{"compound": "Si4Ti2VZr", "space_group": "Pmm2", "method": "DFT-PBE", "formation energy from the elements [eV atom⁻¹]": -0.46}
{"compound": "PbSiP2", "space_group": "P3m1", "method": "DFT (LDA)", "volume [Å³/atom]": 25.2}